crystal & symmetry & system & method & remark & γus (normal relaxation only) [mJ/m²] \\
\hline
tetragonal MoSi₂ & No. 139 & slip on (011) with slip vector [100], slip between atomic layers separated by 0.98 Å & LDA on r2SCAN geometries & not checked against measurements & 2091 \\